{"formula": "Th2N2Se", "sg": "P-3m1", "xc": "DFT-r2SCAN", "highest phonon frequency [cm-1]": 611, "highest longitudinal phonon frequency at gamma [cm-1]": 610, "mean phonon frequency [cm-1]": 249, "Debye temperature of the mean phonon frequency [K]": 479, "widest phonon gap [cm-1]": 47, "zero point energy [meV/atom]": 46.4}
{"formula": "Ba2Cu2HfS5", "sg": "C2/m", "xc": "DFT-r2SCAN", "highest phonon frequency [cm-1]": 339, "highest longitudinal phonon frequency at gamma [cm-1]": 337, "mean phonon frequency [cm-1]": 170, "Debye temperature of the mean phonon frequency [K]": 326, "widest phonon gap [cm-1]": 9, "zero point energy [meV/atom]": 31.6}
{"formula": "delta-zinc dicyanoaurate", "xc": "DFT-r2SCAN", "highest phonon frequency [cm-1]": 2264, "mean phonon frequency [cm-1]": 496, "Debye temperature of the mean phonon frequency [K]": 951, "widest phonon gap [cm-1]": 1647, "zero point energy [meV/atom]": 92.2, "isochoric specific heat at 298 K [J/(g K)]": 0.364}
{"formula": "ordered Hg0.5Zn0.5S", "sg": "Pmc2_1", "xc": "DFT-r2SCAN", "highest phonon frequency [cm-1]": 332, "highest longitudinal phonon frequency at gamma [cm-1]": 332, "mean phonon frequency [cm-1]": 178, "Debye temperature of the mean phonon frequency [K]": 341, "widest phonon gap [cm-1]": 47, "zero point energy [meV/atom]": 33.0}
{"formula": "Mn3Ir", "sg": "P6_3/mmc", "xc": "DFT-r2SCAN", "highest phonon frequency [cm-1]": 275, "mean phonon frequency [cm-1]": 171, "Debye temperature of the mean phonon frequency [K]": 328, "widest phonon gap [cm-1]": 0, "zero point energy [meV/atom]": 31.8, "isochoric specific heat at 298 K [J/(g K)]": 0.263}
{"formula": "EuSnTeO6", "sg": "P312", "xc": "DFT-r2SCAN", "remark": "may be too low, without LO-TO splitting", "highest phonon frequency [cm-1]": 634}
{"formula": "CaNb3O8", "sg": "Cm", "xc": "DFT-r2SCAN", "remark": "may be too low, without LO-TO splitting", "highest phonon frequency [cm-1]": 937}
{"formula": "AgGeSbO5", "sg": "C2/c", "xc": "DFT-r2SCAN", "highest phonon frequency [cm-1]": 876, "mean phonon frequency [cm-1]": 365, "Debye temperature of the mean phonon frequency [K]": 701, "widest phonon gap [cm-1]": 135, "zero point energy [meV/atom]": 67.9, "isochoric specific heat at 298 K [J/(g K)]": 0.393}
{"formula": "Ba2LaWO6", "sg": "C2/m", "xc": "r2SCAN+U", "highest phonon frequency [cm-1]": 781, "mean phonon frequency [cm-1]": 261, "Debye temperature of the mean phonon frequency [K]": 501, "widest phonon gap [cm-1]": 63, "zero point energy [meV/atom]": 48.6, "isochoric specific heat at 298 K [J/(g K)]": 0.305}
{"formula": "MoO(PO4)", "sg": "Cc", "xc": "r2SCAN+U", "highest phonon frequency [cm-1]": 1184, "highest longitudinal phonon frequency at gamma [cm-1]": 1169, "mean phonon frequency [cm-1]": 492, "Debye temperature of the mean phonon frequency [K]": 943, "widest phonon gap [cm-1]": 226, "zero point energy [meV/atom]": 91.4}
{"formula": "zinc-blende cobalt(II) oxide", "sg": "F-43m", "xc": "r2SCAN+U", "highest phonon frequency [cm-1]": 563, "mean phonon frequency [cm-1]": 324, "Debye temperature of the mean phonon frequency [K]": 622, "widest phonon gap [cm-1]": 153, "zero point energy [meV/atom]": 60.3, "isochoric specific heat at 298 K [J/(g K)]": 0.528, "expt.": "CoO (NaCl type, Fm-3m): Debye temperature = 514 K (from elastic constants)"}
{"formula": "SrAl2Sb2O7", "sg": "R32", "xc": "DFT-r2SCAN", "highest phonon frequency [cm-1]": 1006, "highest longitudinal phonon frequency at gamma [cm-1]": 1006, "mean phonon frequency [cm-1]": 380, "Debye temperature of the mean phonon frequency [K]": 729, "widest phonon gap [cm-1]": 160, "zero point energy [meV/atom]": 70.6}